Ce₆B₂C₃Br₃ (space group P2/m, No. 10) by DFT (r2SCAN) → net magnetic moment 0.0 μB/atom
RbZnSb (space group P6̄m2, No. 187) by r²SCAN+SOC → r2SCAN gap with the coupling 0.68 eV
LiCdInO3 (space group P21/m) by hybrid DFT (HSE06) → calculated band gap 2.5 eV
CsTlNpSe₃ (space group P2₁/m, No. 11) by r²SCAN+rVV10 shifted to the HSE06 gap → calculated onset above band gap 0.22 eV, onset of direct absorption at 10 per μm 2.14 eV, direct absorption at 589 nm 7.2 per μm, efficiency of an ideal solar cell 0.5 μm thick by direct absorption 20.7 %
Mg4Mo2O9 (space group C2/c) by r²SCAN+U → mean electron effective mass 14.00 m_e
Li₆Eu₅Sn₉ (space group Cmcm, No. 63), 119Sn nuclear gamma resonance (NGR) spectrum by DFT (r2SCAN) → mean isomer shift against CaSnO3 or SnO2 2.00 mm/s
PrRhZn (space group Pnma, No. 62) by DFT (r2SCAN) → bulk modulus 95 GPa
BaAlPbH (space group P3m1, No. 156) by r²SCAN+rVV10 → mean Bader charge (Ba) 1.30 e, mean Bader charge (Al) 1.36 e, mean Bader charge (Pb) -1.82 e, mean Bader charge (H) -0.84 e
Hf₃Mn₂Fe (space group P4/mmm, No. 123) by r²SCAN+SOC → orbital moments (spins along c, Mn) -0.035 μB, orbital moments (spins along c, Fe) 0.016 μB, orbital moments (spins along a, Mn) -0.034 μB, orbital moments (spins along a, Fe) 0.004 μB
BaNiSi (space group P4/nmm, No. 129) by r²SCAN+rVV10 → interband ε2 (0.5 eV) 28, interband ε2 (0.75 eV) 28, interband ε2 (1 eV) 20, interband ε2 (1.25 eV) 16, interband ε2 (1.5 eV) 11, interband ε2 (2 eV) 8.3
Pb2Sb2Te5 (space group P-3m1) by r²SCAN+rVV10 shifted to the HSE06 gap → calculated onset above band gap 0.23 eV, onset of direct absorption at 10 per μm 1.24 eV, direct absorption at 589 nm 130 per μm, efficiency of an ideal solar cell 0.5 μm thick by direct absorption 19.8 %
YPdCuSn (space group F-43m) by DFT (r2SCAN) → bulk modulus 108 GPa
(NH₄)₂MoF₆ (space group P3̄m1, No. 164) by hybrid DFT (HSE06) → calculated band gap 2.1 eV
Rb₃UNp₃S₈ (space group R3̄m, No. 166) by r²SCAN+rVV10 → mean Bader basin volume (Rb) 28.5 Å³, mean Bader basin volume (U) 20.0 Å³, mean Bader basin volume (Np) 21.3 Å³, mean Bader basin volume (S) 33.3 Å³
K₃TaO₄ (space group I4̄2m, No. 121) by DFT (r2SCAN) → volume 22 Å³/atom
KZnPuCl₆ (space group P3̄1c, No. 163) by r²SCAN+rVV10 shifted to the HSE06 gap → onset of direct absorption at 1 per μm 5.45 eV, calculated onset above band gap 1.85 eV, onset of direct absorption at 10 per μm 6.18 eV, direct absorption at 589 nm 0.00 per μm, efficiency of an ideal solar cell 0.5 μm thick by direct absorption 0.1 %
LaPt₄Zn₆ (space group P6̄m2, No. 187) by DFT (r2SCAN) → mean Bader basin volume (La) 21.1 Å³, mean Bader basin volume (Pt) 22.3 Å³, mean Bader basin volume (Zn) 12.6 Å³
MoSeBr (space group F-43m) by DFT (r2SCAN) → electron density of states mass 1.8 m_e, effective density of conduction states at 300 K 5.9e+19 per cm³, distance to the next conduction band 0.68 eV, hole mass 11 m_e, hole density of states mass 26 m_e, effective density of valence states at 300 K 3.4e+21 per cm³
TaCoB2 (space group Pnma) by DFT (r2SCAN) → permittivity at 633 nm (ε1) 0.34, permittivity at 633 nm (ε2) 18
iron(II) sulfite (space group Pnma, No. 62) by r²SCAN+U → electron density of states mass 5.4 m_e, effective density of conduction states at 300 K 3.1e+20 per cm³, distance to the next conduction band of its spin 0.03 eV, hole mass 5.4 m_e, hole density of states mass 6.3 m_e, effective density of valence states at 300 K 4e+20 per cm³
Ti2PtAl3 (space group Cmmm) by DFT (r2SCAN) → volume 15 Å³/atom
LaCuZn (space group Pnma, No. 62) by DFT (r2SCAN) → states at the Fermi level per eV per atom of its element (La 5d) 1.00, states at the Fermi level per eV per atom of its element (La 4f) 0.10, states at the Fermi level per eV per atom of its element (Cu 3d) 0.079, states at the Fermi level per eV per atom of its element (Zn 3d) 0.009
Y2ScAlO (space group P4/mmm) by DFT (r2SCAN) → formation energy -1.5 eV/atom
Cr₂MnAl (space group Immm, No. 71) by DFT (r2SCAN) → formation energy -0.1 eV/atom
barium zinc niobate (space group P3̄m1, No. 164) by hybrid DFT (HSE06) → calculated least direct gap 4.57 eV, calculated band gap with spin-orbit coupling 4.33 eV
TiVMo (space group P3m1, No. 156) by DFT (r2SCAN) → elastic constant (C11) 236 GPa, elastic constant (C12) 151 GPa, elastic constant (C13) 125 GPa, elastic constant (C33) 254 GPa, elastic constant (C44) 84.6 GPa, elastic constant (C14) 11.9 GPa
CuAlI₂Cl₂ (space group C2, No. 5) by r²SCAN+rVV10 → quadrupole coupling size (Al) 1.85 MHz, highest NQR line (Al) 0.556 MHz, field gradient Vzz (I) 39.5 ×10²¹ V/m², field gradient's asymmetry (I) 0.78, quadrupole coupling size (I) 657 MHz, highest NQR line (I) 180 MHz
NaTlFe₂Br₈ (space group C2/m, No. 12) by r²SCAN+U+rVV10 shifted to the HSE06 gap → refractive index at 589 nm (at 19° from a) 2.02, refractive index at 589 nm (along b) 2.06, refractive index at 589 nm (at 13° from c) 2.12
CaLa4Sb5 (space group Immm) by r²SCAN+rVV10 → permittivity at 633 nm (ε1) 5.9, permittivity at 633 nm (ε2) 7.3
YbAgAuSi₂ (space group I4̄m2, No. 119) by DFT (r2SCAN) → mean interband ε2 from 800 to 2500 nm 34
strontium hydroxide (space group Pnma, No. 62) by DFT (r2SCAN) → distance to the next valence band 0.00 eV
Hf₄CoRh₃ (space group I4/mmm, No. 139) by DFT (r2SCAN) → mean Bader basin volume (Hf) 13.5 Å³, mean Bader basin volume (Co) 16.6 Å³, mean Bader basin volume (Rh) 21.7 Å³